Calculated properties

| Formula | Space group | Theory | Spin Hall conductivity (r2SCAN) [ħ/e S/cm] | σSH (r2SCAN, spin ∥ spin current) [ħ/e S/cm] |
|---|---|---|---|---|
| tetragonal intermetallic Ta13Nb2 | P4_2/mnm | r2SCAN, intrinsic part, bands filled at 300 K | -138 | 214 |
| cubic protactinium germanide PaGe | Fm-3m | r2SCAN, intrinsic part, bands filled at 300 K | -226 | 0 |